Computed values

Calculations on an In atom (bonded to 5 O at 2.08 to 2.32 Å) in amorphous phase of In-Ga-Zn-O with 10:1:1 cation stoichiometry (pristine structure from quench run 1) with LAK on r2SCAN geometries (remark: such values missed their lab check, which had only other elements; a learned potential made the glass) yield a ¹¹⁵In NQCC (C_Q) of -145 MHz.

With HSE06 on r2SCAN geometries, we obtain for an In atom (bonded to 6 O; 2.57 Å from the defect) at interstitial H (charge -1; as a hydroxyl; nearest metals Zn at 2.3 Å, In at 2.6 Å, In at 2.7 Å, In at 3.0 Å and In at 3.0 Å) in amorphous In-Ga-Zn oxide (In:Ga:Zn = 2:1:1) (remark: such values missed their lab check, which had only other elements; a learned potential made the glass; it may ionize in a larger cell; metals trap two of the electrons, and in HSE06 such forms are almost never as stable as charge +1) a ¹¹⁵In NQCC (C_Q) of 335 MHz.

With HSE06 on r2SCAN geometries, we obtain for an In atom (bonded to 5 O; 2.68 Å from the defect) at interstitial H (charge +1; as a hydroxyl; nearest metals In at 2.7 Å, Ga at 2.7 Å, In at 2.7 Å, In at 2.8 Å and In at 2.9 Å) in amorphous In-Ga-Zn oxide (In:Ga:Zn = 4:1:1) (remark: such values missed their lab check, which had only other elements; a learned potential made the glass) a ¹¹⁵In NQCC (C_Q) of 203 MHz.

Calculations on an In atom (bonded to 5 O at 2.08 to 2.23 Å) in amorphous phase of In-Ga-Zn-O with 5:1:3 cation stoichiometry (pristine structure from quench run 1) with LAK on r2SCAN geometries (remark: such values missed their lab check, which had only other elements; a learned potential made the glass) yield a ¹¹⁵In NQCC (C_Q) of -155 MHz.

Calculations on an In atom (bonded to 6 O; 3.47 Å from the defect) at interstitial H (charge -1; as a hydroxyl; nearest metals Ga at 2.2 Å, In at 2.6 Å, In at 2.6 Å, Zn at 2.9 Å and In at 3.4 Å) in amorphous phase of InGaZnO4 (270 K/ps quench) with HSE06 on r2SCAN geometries (remark: such values missed their lab check, which had only other elements; a learned potential made the glass; it may ionize in a larger cell; metals trap two of the electrons, and in HSE06 such forms are almost never as stable as charge +1; the sign means little, as η is near 1) yield a ¹¹⁵In NQCC (C_Q) of -206 MHz.

With LAK on r2SCAN geometries, we obtain for an In atom (bonded to 6 O; 3.26 Å from the defect) at interstitial H (charge -1; as H on metal; nearest metals In at 1.9 Å, In at 2.0 Å, In at 2.8 Å, In at 2.8 Å and In at 3.3 Å) in am-In2O3 (remark: such values missed their lab check, which had only other elements; a learned potential made the glass; usually not the lowest form at this charge) a ¹¹⁵In NQCC (C_Q) of 145 MHz.

With DFT (r2SCAN), we obtain for an In atom (bonded to 6 O; 3.16 Å from the defect) at an O vacancy holding one H (charge +1; as H on metal; the missing O was bonded to 2 In and 1 Ga; nearest metals Ga at 1.6 Å, In at 2.2 Å, In at 2.6 Å, In at 3.2 Å and In at 3.6 Å) in amorphous phase of In-Ga-Zn-O with 3:1:1 cation stoichiometry (remark: such values missed their lab check, which had only other elements; a learned potential made the glass) a ¹¹⁵In NQCC (C_Q) of 152 MHz and an asymmetry parameter η of the electric field gradient tensor of 0.25.

Calculations on an In atom (bonded to 5 O at 2.08 to 2.30 Å) in amorphous In-Zn oxide (In:Zn = 1:5) (defect-free, quenched sample 1) with LAK on r2SCAN geometries (remark: such values missed their lab check, which had only other elements; a learned potential made the glass) yield a ¹¹⁵In NQCC (C_Q) of 112 MHz.

Calculations on an In atom (bonded to 5 O and 1 H; to 5 O without the defect; 2.20 Å from the defect) at interstitial H (charge -1; as H on metal; nearest metals Zn at 1.5 Å, In at 2.2 Å, Zn at 2.5 Å, In at 2.6 Å and Zn at 2.8 Å) in amorphous oxide of In and Zn in the atomic ratio 1:2 with HSE06 on r2SCAN geometries (remark: such values missed their lab check, which had only other elements; a learned potential made the glass; usually not the lowest form at this charge; includes a lasting rearrangement of the glass) yield a ¹¹⁵In NQCC (C_Q) of 147 MHz.

With HSE06 on r2SCAN geometries, we obtain for an In atom (bonded to 5 O at 2.01 to 2.15 Å) in amorphous phase of In-Ga-Zn-O with 3:1:2 cation stoichiometry (pristine structure from quench run 1) (remark: such values missed their lab check, which had only other elements; a learned potential made the glass) a ¹¹⁵In NQCC (C_Q) of 140 MHz.

With r2SCAN with semicore states, we obtain for an In atom (bonded to 6 O at 2.13 to 2.58 Å) in amorphous oxide of In and Ga in the atomic ratio 1:1 (pristine structure from quench run 2) (remark: such values missed their lab check, which had only other elements; a learned potential made the glass) a ¹¹⁵In NQCC (C_Q) of -188 MHz.

Calculations on an In atom (bonded to 7 O at 2.12 to 2.45 Å) in amorphous In-Ga oxide (In:Ga = 2:1) (defect-free, quenched sample 1) with DFT (r2SCAN) (remark: such values missed their lab check, which had only other elements; a learned potential made the glass) yield a ¹¹⁵In NQCC (C_Q) of 130 MHz and an asymmetry parameter η of the electric field gradient tensor of 0.74.

Calculations on an In atom (bonded to 6 O; 3.72 Å from the defect) at an O vacancy (charge +2; the missing O was bonded to 2 Ga and 1 Zn; nearest metals Zn at 1.6 Å, Ga at 2.4 Å, Ga at 2.7 Å, Zn at 3.5 Å and Ga at 3.5 Å) in amorphous phase of In-Ga-Zn-O with 2:3:1 cation stoichiometry with HSE06 on r2SCAN geometries (remark: such values missed their lab check, which had only other elements; a learned potential made the glass) yield a ¹¹⁵In NQCC (C_Q) of 184 MHz.

Calculations on an In atom (with a share of the trapped electrons; neighbours O at 2.14, 2.23, 2.23, 2.26 and 2.48 Å; nearest metal Zn at 3.07 Å; 3.73 Å from the defect) at interstitial H (charge -1; as a hydroxyl; nearest metals Zn at 2.6 Å, In at 2.7 Å, In at 2.8 Å, Zn at 2.9 Å and In at 3.1 Å) in amorphous oxide of In and Zn in the atomic ratio 2:1 with HSE06 on r2SCAN geometries (remark: such values missed their lab check, which had only other elements; a learned potential made the glass; it may ionize in a larger cell; metals trap two of the electrons, and in HSE06 such forms are almost never as stable as charge +1) yield a ¹¹⁵In NQCC (C_Q) of -86 MHz and an asymmetry parameter η of the electric field gradient tensor of 0.48.

With HSE06 on r2SCAN geometries, we obtain for an In atom (bonded to 4 O at 2.02 to 2.09 Å) in amorphous oxide of In and Ga in the atomic ratio 3:1 (pristine structure from quench run 1) (remark: such values missed their lab check, which had only other elements; a learned potential made the glass) a ¹¹⁵In NQCC (C_Q) of -310 MHz.

Calculations on an In atom (bonded to 5 O; 3.51 Å from the defect) at an O vacancy holding one H (charge +1; as H on metal; the missing O was bonded to 2 In and 1 Zn; nearest metals In at 2.0 Å, Zn at 2.1 Å, In at 2.1 Å, Ga at 3.5 Å and In at 3.5 Å) in amorphous In-Ga-Zn oxide (In:Ga:Zn = 4:2:3) with HSE06 on r2SCAN geometries (remark: such values missed their lab check, which had only other elements; a learned potential made the glass) yield a ¹¹⁵In NQCC (C_Q) of 296 MHz.

With r2SCAN with semicore states, we obtain for an In atom (bonded to 6 O at 2.05 to 2.60 Å) in amorphous phase of In-Ga-Zn-O with 2:2:1 cation stoichiometry (pristine structure from quench run 3) (remark: such values missed their lab check, which had only other elements; a learned potential made the glass) a ¹¹⁵In NQCC (C_Q) of -286 MHz.

With LAK on r2SCAN geometries, we obtain for an In atom (bonded to 5 O; 3.36 Å from the defect) at an O vacancy holding one H (charge -1; as H on metal; the missing O was bonded to 1 In and 3 Zn; nearest metals Ga at 1.5 Å, In at 1.8 Å, Zn at 2.5 Å, Zn at 2.6 Å and Zn at 3.3 Å) in amorphous phase of In-Ga-Zn-O with 1:1:4 cation stoichiometry (remark: such values missed their lab check, which had only other elements; a learned potential made the glass; metals trap two of the electrons, and in HSE06 such forms are almost never as stable as charge +1) a ¹¹⁵In NQCC (C_Q) of -159 MHz.

With HSE06 on r2SCAN geometries, we obtain for an In atom (bonded to 6 O; 2.70 Å from the defect) at interstitial H (charge +1; as a hydroxyl; nearest metals Zn at 2.4 Å, Zn at 2.6 Å, In at 2.7 Å, In at 2.9 Å and Zn at 3.0 Å) in amorphous phase of In-Ga-Zn-O with 5:1:6 cation stoichiometry (remark: such values missed their lab check, which had only other elements; a learned potential made the glass) a ¹¹⁵In NQCC (C_Q) of -234 MHz.

With DFT (r2SCAN), we obtain for an In atom (bonded to 6 O; 3.94 Å from the defect) at an O vacancy (charge 0; the missing O was bonded to 2 In and 3 Zn; nearest metals Zn at 1.7 Å, In at 2.0 Å, Zn at 2.2 Å, Zn at 2.6 Å and In at 2.6 Å) in amorphous oxide of In and Zn in the atomic ratio 1:1 (remark: such values missed their lab check, which had only other elements; a learned potential made the glass) a ¹¹⁵In NQCC (C_Q) of 136 MHz and an asymmetry parameter η of the electric field gradient tensor of 0.60.

Calculations on an In atom (bonded to 5 O at 2.07 to 2.17 Å) in amorphous oxide of In and Zn in the atomic ratio 1:3 (pristine structure from quench run 2) with LAK on r2SCAN geometries (remark: such values missed their lab check, which had only other elements; a learned potential made the glass) yield a ¹¹⁵In NQCC (C_Q) of -140 MHz.